{"compound": "AgCuCdSiTe4", "space_group": "I-4", "system": "+1.6% biaxial strain in the (001) plane, other dimensions held", "method": "HSEsol", "calculated direct band gap [eV]": 0.962}
{"compound": "Ta2Se5 (tantalum selenide)", "space_group": "Pmmn", "system": "-1% equibiaxial strain in (001)", "method": "r2SCAN+D3(BJ)", "calculated direct band gap [eV]": 0.959}
{"compound": "PbGe2S3", "space_group": "P21/m", "system": "fixed PbGe2Se3 cell", "method": "HSE06", "calculated energy band gap [eV]": 0.8}
{"compound": "Ga5Al3Se5S3", "space_group": "P3m1", "system": "at 4.5 GPa", "method": "HSE06+D3(BJ)", "calculated energy band gap [eV]": 1.3}